Computed values

We ran rev-vdW-DF2 on the reaction Ru(MeCp)2* + O* → Ru(cyclo[C(CH2)CHCHCHCH])(MeCp)* + OH* on Ru(0001) (remark: this method missed its lab check) and found that its E_a relative to separately adsorbed reactants is 1.45 eV.